With vdW-DF, we obtain for a HfZrCN(11-20) slab (space group No. 160) (9.8 Å slab) (remark: doubtful: it includes the strain energy of another functional's geometry) a surface energy of 3.1 J m-2.